[r2SCAN+rVV10] a-Si3N4 slab terminated by NH2 (4.3 nm⁻²) and NH (4.3 nm⁻²), H2O adsorbed on a full inhibitor layer of 1,2,4-triazole (bound by triazole + NH2* → C2H2N3* + NH3; 3.4 per nm²), lateral cell area: 1.16 nm² (remark: one patch of a glass that a learned potential made; the slab has a lower form): minimum interatomic distance between O of the adsorbed molecule and Si of the substrate surface = 2.13 Å, minimum interatomic distance between H of the adsorbed molecule and N of the substrate surface = 1.82 Å, adsorption-induced elongation of the molecule's longest-stretched O-H bond = 3 %, net Bader charge of the adsorbed molecule = -0.02 e
[r2SCAN+rVV10] H-terminated Si(110) (one H per top-layer Si atom), Mo(CO)6 adsorbed, lateral cell area: 1.25 nm²: minimum interatomic distance between O of the adsorbed molecule and Si of the substrate surface = 3.54 Å